{"compound": "ordered Hg0.75Zn0.25", "space_group": "No. 225", "method": "PBE+D4", "calculated band gap [eV]": 0.00}
{"compound": "Cu6SnMoS8", "space_group": "No. 6", "system": "biaxially strained by -0.5% in the (001) plane", "method": "rev-vdW-DF2", "calculated band gap [eV]": 0.18}